Computed values

formula	space group	method	formation enthalpy [eV per atom]
ScPd2Cu2	C2/m	r²SCAN	-0.47
Ti2K3Cl9	No. 36	r²SCAN+U+rVV10	-2.07
Ni4Al3Si	P4/mmm	r²SCAN	-0.60
CoMgSiO4 olivine	-	r²SCAN+U	-2.61
Pt8Fe2Ta	No. 12	r²SCAN	-0.44
SrRh2SnAs	P4/nmm	r²SCAN	-0.77
C9H9ClO3	P21	r²SCAN+rVV10	-0.33
UFrTe2	No. 194	r²SCAN+rVV10	-1.22
EuP5O14	No. 14	r²SCAN	-2.44
GaLi3Cs2Se4	No. 72	r²SCAN+rVV10	-1.39
RhNi3Li2O8	No. 12	r²SCAN+U	-1.26
K2PdPo2	Immm	r²SCAN+rVV10	-0.75
Rh2MgY	No. 225	r²SCAN	-0.70
LaY2Mg2	Cmcm	r²SCAN	-0.07
KSeO2Cl	No. 11	r²SCAN	-1.29
V6RhPt	Pm-3	r²SCAN	-0.42
Ba6Bi3P	P21/c	r²SCAN+rVV10	-1.15
SrMg4Si3	P4/mmm	r²SCAN	-0.32
TlBa2NbO6	I4/m	r²SCAN	-2.60
AlPt6Mo	No. 123	r²SCAN	-0.47
K3Na8Fe(NO3)2(SO4)6·6H2O	R-3	r²SCAN+U+rVV10	-1.61
Mg2Ni3Ga4	Fmmm	r²SCAN	-0.30
Ba2MgRuO6	Fm-3m	r²SCAN	-2.37
AlLuO3	No. 74	r²SCAN	-3.56
Mg6NiCu	Amm2	r²SCAN	0.01
MnBi3S6	No. 11	r²SCAN	-0.49
UInAgTe3	No. 63	r²SCAN+rVV10	-0.59
NbTaSnO6	No. 8	r²SCAN	-2.58
BiMg	No. 19	r²SCAN+rVV10	-0.19
TaCo4Al3	I4/mmm	r²SCAN	-0.49
Cs3TbBi2Te6	C2/m	r²SCAN+rVV10	-1.05
Fr2NaHoBr6	Fm-3m	r²SCAN+rVV10	-2.09